Task: estimate the r2SCAN result for La₂Cu₂PbSn (P6̄m2, hexagonal) (biaxially strained by -1.6% in the (0001) plane).
Answer: volume per atom 25.1 A^3/atom